Computed values

With hybrid DFT (HSE06), we obtain for substitutional cadmium on the gold site (site 2 of 2) in Tl2Au4S3 (Pmmn, No. 59) (substituted fraction x = 1/16) a calculated maximum gap around the Fermi energy of 1.569 eV and a calculated E_gap (HOMO-LUMO) of 0.000 eV. As measured, undoped Tl2Au4S3 (phase not stated) has a band gap of 1.63 eV (direct).

With OFR2, we obtain for W substituting for Nb in VNb2TaC4 (P4/mmm) (1 in 8) (remark: doubtful: the cells may differ in a second way, such as a distortion that only some of them made, so their differences needn't come from the stated change) a mean density of states in a window of roughly ±0.4 eV centred on E_F of 0.452 states/eV per atom.

With AM05, we obtain for a neutral vacant zinc site in Ba4Au3Zn (Pmm2, No. 25) (32 atoms per supercell, pure elements as reference) (remark: doubtful: it includes the strain energy of another functional's geometry) a formation enthalpy of 0.62 eV.

Calculations on a nanosheet of Li2SeI6 (R-3, No. 148) (3L) with rVV10 yield a valence band maximum below the vacuum level of 6.35 eV.

With PET-OMat-S (machine-learned potential), we obtain for Sr2Pt4Zn3Al (P-4m2, No. 115) a formation enthalpy of -0.76 eV per atom.

With hybrid DFT (HSE06), we obtain for substitutional zinc on the indium site in In2Ga2AlAs5 (I-4m2, No. 119) (substituted fraction x = 1/6) a calculated maximum gap around the Fermi energy of 1.052 eV and a calculated E_gap (HOMO-LUMO) of 0.000 eV.

With hybrid DFT (HSE06), we obtain for the (111) Hf3Si surface (Pm-3m, No. 221) (4.9 Å thin film) a calculated energy band gap of 0.00 eV.

With hybrid DFT (HSE06), we obtain for a neutral zinc antisite on the nitrogen site in AcZn2VN4 (I-42m, No. 121) (32-atom host supercell) a calculated E_gap (HOMO-LUMO) of 0.597 eV, a total magnetization of the cell of 1 Bohr magnetons and a largest atomic spin magnetic moment of 0.812 Bohr magnetons.

Calculations on the (11-20) surface of LaNiSb (P63/mmc) (8.7 Å film) with HSEsol yield a calculated direct band gap of 0.535 eV.

With HSEsol, we obtain for a neutral vacant iodine site (site 3 of 3) in Y2I3 (C2/m, No. 12) (30-atom host supercell) a calculated maximum gap around the Fermi energy of 0.931 eV, a calculated E_gap (HOMO-LUMO) of 0.931 eV, a total magnetization of the cell of 1 Bohr magnetons and a largest atomic spin magnetic moment of 0.184 Bohr magnetons.

Calculations on substitutional niobium on the scandium site (11-fold site) in Sc5Ga2Si (Fmmm, No. 69) (substituted fraction x = 1/20) with DFT (r2SCAN) yield a cell parameter a of 10.14 Å, a lattice parameter b of 10.10 Å, a cell length c of 12.50 Å, a doped-site bond distance d_avg, averaged over the 11 nearest neighbours of 3.037 Å and a volumetric strain based on volume per atom of -1.307 %.

With HSE12, we obtain for a thin (001)-oriented layer of TiCo (thickness ~8 Å, Ir replacing the outermost Co atoms) a calculated energy band gap of 0.00 eV.